{"formula": "(101)-oriented Nd1 Pd2 Si1 surface", "sg": "#62", "xc": "r2SCAN", "surface energy γ [J/m²]": 1.25}
{"formula": "Bi1 Cl5 K2", "sg": "#62", "xc": "r2SCAN", "electronic part of the relative permittivity at the r²SCAN level": 3.38}